{"compound": "cubic Ni₇Si₁₆As", "space_group": "Fm-3m, #225", "system": "(100) surface, spin polarization neglected", "method": "r²SCAN", "surface energy γ [J/m²]": 0.96}
{"compound": "orthorhombic AgCu₉", "space_group": "Pmmm, #47", "system": "(001) surface", "method": "r²SCAN", "surface energy γ [J/m²]": 1.35}
{"compound": "orthorhombic Fe₂MoB₄", "space_group": "Immm, #71", "system": "(112) surface", "method": "r²SCAN", "surface energy γ [J/m²]": 2.02}
{"compound": "orthorhombic NiCaGe₂", "space_group": "Cmcm, #63", "system": "(111) surface, spin polarization neglected", "method": "r²SCAN", "surface energy γ [J/m²]": 1.03}
{"compound": "orthorhombic ThGe₂", "space_group": "Cmmm, #65", "system": "(111) surface", "method": "r2SCAN+rVV10", "surface energy γ [J/m²]": 1.27}
{"compound": "CaZnGe", "space_group": "P63/mmc", "system": "(10-13) surface", "method": "r²SCAN", "surface energy γ [J/m²]": 1.03}
{"compound": "cubic Ag₃Pt", "space_group": "Pm-3m, #221", "system": "(100) surface", "method": "r²SCAN", "surface energy γ [J/m²]": 1.28}
{"compound": "V2FeGe", "space_group": "Ama2", "system": "(011) surface", "method": "r²SCAN", "surface energy γ [J/m²]": 2.09}